DFT results

(10-10) kagome iron germanide surface, 10.0 Å slab by PET-OMat-S (machine-learned potential) → specific surface energy 1.46 J/m^2
HgMg₃Zn₂S₄Se₂ (Cm) by PET-OMAD-S (machine-learned potential) → polycrystalline shear wave velocity 1.704 km/s, Debye temperature (elastic) 202.4 K
Al₅GaSb₂As₄ (P3m1) by PET-OMAD-S (machine-learned potential) → bulk elastic modulus 60 GPa
Li16TaNbP8O (R3) by MACE-MPA-0 (machine-learned potential) → bulk elastic modulus 49 GPa
LaPb₃ (P4/mmm), neutral La interstitial (Laᵢ), biaxially strained by +1% in the (001) plane, supercell of 32 atoms, lanthanum-rich by DFT (PBEsol) → formation enthalpy 1.23 eV
InGaSeTe (P-6m2), Si substituting for Ga, 25% Si by PBE+D3(BJ) → unit-cell parameter a 4.070 Å, lattice constant c 16.46 Å, average bond length at the dopant site (4 nearest neighbors) 2.564 Å, ΔV_atom/V_atom -0.379 %
PdGa5 (I4/mcm) by PW91 (remark: doubtful) → density of states N(E) averaged over approximately EF ± 0.4 eV 0.248 states/eV per atom
In₂AlNP₂ (P3m1) by DFT (PBEsol) → bulk elastic modulus 87 GPa
(010) Ta₂W₂Mo surface (Cm), 9.0 Å slab by PET-OMat-S (machine-learned potential) → specific surface energy 2.82 J/m^2
B₃Al₃P₅As (Pmm2), neutral P on the Al site (PAl) (next to 4 P), 24-atom supercell by DFT (PBE) → mean outward displacement of first-shell atoms from the defect site 0.031 Å, largest atomic shift in the host crystal 0.046 Å
CuSb₄AlTe₈ (C2/m) by rev-vdW-DF2 → formation energy from the elements -0.12 eV per atom
Sc4InAl2N7 (R3m) by PET-OMAD-S (machine-learned potential) → Hill shear modulus 130.4 GPa, Hill-averaged Young's modulus 324.8 GPa, elastic constant C11 409.8 GPa, elastic constant C12 124.5 GPa, elastic constant C13 101.5 GPa, elastic constant C33 436.6 GPa
(100) SnGe surface (Pmna), H-terminated 8.6 Å slab by DFT (PBEsol) → calculated energy gap 0.60 eV
LiHf₂Rh₄In (R-3m), neutral Rh vacancy defect (VRh) (next to 4 Hf, 1 In, 3 Li and 6 Rh), 32-atom supercell by DFT (PBE) → density of states N(E) averaged over approximately EF ± 0.4 eV 0.391 states/eV per atom
CdZnSe₂ (R3m) by DFT-LDA → atomic volume 24.3 A^3/atom
(001) orthorhombic platinum silicide surface (Pnma), 14.8 Å slab by PET-OMat-S (machine-learned potential) → specific surface energy 1.39 J/m^2